When BaO9Si4 [P321] is calculated with r2SCAN, the highest mode slope is 3.7 cm-1/GPa, the highest mode Gruneisen parameter is 0.42, the least Gruneisen parameter of modes from 50 cm-1 is -1.4 and the bulk modulus is 121 GPa.
When Ag2BeS4Si [I-4] is calculated with r2SCAN, the highest mode slope is 9.3 cm-1/GPa, the highest mode Gruneisen parameter is 1.32, the least Gruneisen parameter of modes from 50 cm-1 is 0.38 and the bulk modulus is 74 GPa.
When As2CuF12 [P-1] is calculated with r2SCAN+rVV10, the highest mode slope is 3.1 cm-1/GPa, the highest mode Gruneisen parameter is 0.11, the least Gruneisen parameter of modes from 50 cm-1 is 0.08 and the bulk modulus is 27 GPa.
When PRuSe [P21/c] is calculated with r2SCAN, the highest mode slope is 3.8 cm-1/GPa, the highest mode Gruneisen parameter is 1.60, the least Gruneisen parameter of modes from 50 cm-1 is 0.5 and the bulk modulus is 163 GPa.
When LiTa3O8 [C2/c] is calculated with r2SCAN, the highest mode slope is 3.2 cm-1/GPa, the highest mode Gruneisen parameter is 0.42, the least Gruneisen parameter of modes from 50 cm-1 is -0.4 and the bulk modulus is 119 GPa.
We ran r2SCAN on ZrTiN2 [P4/mmm] and found that its highest mode slope is 3.8 cm-1/GPa, its highest mode Gruneisen parameter is 1.80, its least Gruneisen parameter of modes from 50 cm-1 is 1.39 and its bulk modulus is 271 GPa.
We ran r2SCAN+U on tungsten oxide (WO2) [Fm-3m] and found that its highest mode slope is 3.0 cm-1/GPa, its highest mode Gruneisen parameter is 1.46, its least Gruneisen parameter of modes from 50 cm-1 is 1.46 and its bulk modulus is 306 GPa.
When CsK2Yb(PO4)2 [P-3m1] is calculated with r2SCAN, the highest mode slope is 10.2 cm-1/GPa, the highest mode Gruneisen parameter is 0.51, the least Gruneisen parameter of modes from 50 cm-1 is 0.16 and the bulk modulus is 57 GPa.
When orthorhombic O2Re is calculated with r2SCAN, the highest mode slope is 4.6 cm-1/GPa, the highest mode Gruneisen parameter is 1.66, the least Gruneisen parameter of modes from 50 cm-1 is -0.16 and the bulk modulus is 291 GPa.
When B2O4Sr [Pbcn] is calculated with r2SCAN, the highest mode slope is 7.7 cm-1/GPa, the highest mode Gruneisen parameter is 0.30, the least Gruneisen parameter of modes from 50 cm-1 is -1.2 and the bulk modulus is 61 GPa.
When Ag3Ga2AlSe6 [I-4] is calculated with r2SCAN, the highest mode slope is 6.6 cm-1/GPa, the highest mode Gruneisen parameter is 1.07, the least Gruneisen parameter of modes from 50 cm-1 is -0.3 and the bulk modulus is 58 GPa.
We ran r2SCAN on Pt2Si [I4/mmm] and found that its highest mode slope is 3.6 cm-1/GPa, its highest mode Gruneisen parameter is 2.46, its least Gruneisen parameter of modes from 50 cm-1 is 1.95 and its bulk modulus is 225 GPa.
When intermetallic Mn2Ir [Cmcm] is calculated with r2SCAN, the highest mode slope is 2.8 cm-1/GPa, the highest mode Gruneisen parameter is 1.71, the least Gruneisen parameter of modes from 50 cm-1 is 1.44 and the bulk modulus is 157 GPa.
We ran r2SCAN on intermetallic Co2ZrAl [Fm-3m] and found that its highest mode slope is 3.3 cm-1/GPa, its highest mode Gruneisen parameter is 1.66, its least Gruneisen parameter of modes from 50 cm-1 is 1.46 and its bulk modulus is 150 GPa.
We ran r2SCAN on lanthanum rhodium phosphide (LaRh2P2) [P4/nmm] and found that its highest mode slope is 2.7 cm-1/GPa, its highest mode Gruneisen parameter is 1.17, its least Gruneisen parameter of modes from 50 cm-1 is 0.5 and its bulk modulus is 160 GPa.
When A15 AuTi3 is calculated with r2SCAN, the highest mode slope is 1.9 cm-1/GPa, the highest mode Gruneisen parameter is 0.92, the least Gruneisen parameter of modes from 50 cm-1 is 0.92 and the bulk modulus is 146 GPa.
When zirconium telluride (ZrTe3) [P21/m] is calculated with r2SCAN+rVV10, the highest mode slope is 1.9 cm-1/GPa, the highest mode Gruneisen parameter is 0.28, the least Gruneisen parameter of modes from 50 cm-1 is 0.28 and the bulk modulus is 32 GPa.
When HfZr3C4 [Pm-3m] is calculated with r2SCAN, the highest mode slope is 2.9 cm-1/GPa, the highest mode Gruneisen parameter is 1.21, the least Gruneisen parameter of modes from 50 cm-1 is 1.21 and the bulk modulus is 234 GPa.
We ran r2SCAN on scheelite-type IKO4 and found that its highest mode slope is 4.5 cm-1/GPa, its highest mode Gruneisen parameter is 0.14, its least Gruneisen parameter of modes from 50 cm-1 is -0.32 and its bulk modulus is 26 GPa.
We ran r2SCAN on intermetallic LaZn2 [Imma] and found that its highest mode slope is 7.6 cm-1/GPa, its highest mode Gruneisen parameter is 2.20, its least Gruneisen parameter of modes from 50 cm-1 is 0.7 and its bulk modulus is 48 GPa.
When Hf2ON2 [I4/mmm] is calculated with r2SCAN, the highest mode slope is 8.2 cm-1/GPa, the highest mode Gruneisen parameter is 1.72, the least Gruneisen parameter of modes from 50 cm-1 is -3.67 and the bulk modulus is 167 GPa.
We ran r2SCAN on intermetallic Ti6Pd7Al16 [Fm-3m] and found that its highest mode slope is 4.4 cm-1/GPa, its highest mode Gruneisen parameter is 1.52, its least Gruneisen parameter of modes from 50 cm-1 is 0.9 and its bulk modulus is 137 GPa.
We ran r2SCAN+rVV10 on chalcopyrite InLiTe2 and found that its highest mode slope is 26.3 cm-1/GPa, its highest mode Gruneisen parameter is 2.21, its least Gruneisen parameter of modes from 50 cm-1 is -0.5 and its bulk modulus is 28 GPa.
We ran r2SCAN+rVV10 on Ta2Mo2O11 [R-3m] and found that its highest mode slope is 7.6 cm-1/GPa, its highest mode Gruneisen parameter is 0.26, its least Gruneisen parameter of modes from 50 cm-1 is -0.55 and its bulk modulus is 37 GPa.